r2SCAN+rVV10 gives ordered TlI₀.₅Br₀.₅ (space group No. 225) an E_form of -0.82 eV per atom.

GGA-PBE gives L12 LiAl₃ a total magnetic moment per atom of 0.00 Bohr magnetons per atom.

r2SCAN+rVV10 predicts that Br1 Cl6 Te1 Tl1 (space group No. 156) has an E_form of -0.76 eV per atom.

r2SCAN+rVV10 gives niobium(III) iodide (space group No. 12) a density ρ of 5.40 g cm⁻³, an E_compound − E_competing phases of 40 meV per atom and a crystal binding energy relative to isolated atoms of 3.37 eV per atom.

r2SCAN+U+rVV10 gives Br6 Cu1 K2 Mn1 (space group No. 127) a maximum on-site magnetic moment of 4.45 μ_B, a volume magnetization μ_0M of 0.18 T, a spin polarization ratio at the Fermi energy (absolute value) of 66 % and an energy change from FM to the most stable non-FM ordering of 21.2 meV per magnetic atom.

r²SCAN gives P1 Ru1 S1 (space group No. 14) an E_form of -0.78 eV per atom.

r²SCAN predicts that Fe1 Ir2 (space group No. 71) has a maximum on-site magnetic moment of 3.00 μ_B, a volume magnetization μ_0M of 0.74 T, a spin polarization ratio at the Fermi energy (absolute value) of 15 % and an energy change from FM to the most stable non-FM ordering of 45 meV per magnetic atom.

r2SCAN+rVV10 gives orthorhombic PdSe2 (space group Pbca) an exfoliation energy normalised by in-plane area of 26.4 meV/Å², an IP of the freestanding monolayer of 5.61 eV, an areal magnetization of an isolated monolayer of 0 μB per nm², a computed smallest direct bandgap minus fundamental bandgap of an isolated layer of 0.09 eV and a computed band gap shift of the free-standing single layer relative to the bulk of 1.61 eV.

r²SCAN predicts that LiBaRh (space group R-3m) has a volume per atom of 34.3 Å³ per atom.

r2SCAN+rVV10 predicts that rubidium tetrafluoroaluminate (space group No. 63) has an E_form of -3.67 eV per atom.

r2SCAN+rVV10 predicts that Zn4Te3S (space group I-42m) has a volume per atom of 25.7 Å³ per atom.

HSE predicts that ordered TiSe₀.₆S₁.₄ (space group No. 8) has a computed band gap of 0.26 eV.